Calculated properties

| Crystal | Symmetry | System | Theory | Result |
|---|---|---|---|---|
| orthorhombic ZnGaF5 | Immm, No. 71 | -1.5% [100] uniaxial strain | HSE06 | largest F–ligand distance in the first coordination shell 1.907 Å; average lateral strain 0.348 % |
| triclinic PdO2F5 | P1, No. 1 | +2.4% [001] uniaxial strain | r2SCAN+D3(BJ) | largest F–ligand distance in the first coordination shell 2.116 Å; average lateral strain -0.865 % |
| monoclinic NiOF3 | C2/m, No. 12 | -1.6% [010] uniaxial strain | r2SCAN+rVV10 | largest F–ligand distance in the first coordination shell 2.021 Å; average lateral strain 0.530 % |
| orthorhombic F | Cmce, No. 64 | at 2 GPa | HSE06+D3 | largest F–ligand distance in the first coordination shell 1.388 Å; ΔV/V -16.22 % |
| ZnAs2F12 | P-1 | at 6 GPa | r2SCAN+D3(BJ) | largest F–ligand distance in the first coordination shell 2.004 Å; ΔV/V -11.63 % |
| monoclinic Sn4Se3SC4N4F4 | Pm, No. 6 | -0.75% isotropic strain within the (001) plane | r2SCAN+rVV10 | largest F–ligand distance in the first coordination shell 2.543 Å; strain along the (001) plane normal 1.196 % |
| monoclinic XeC2O4F2 | C2/m, No. 12 | at 1.5 GPa | rVV10 | largest F–ligand distance in the first coordination shell 2.055 Å; ΔV/V -9.039 % |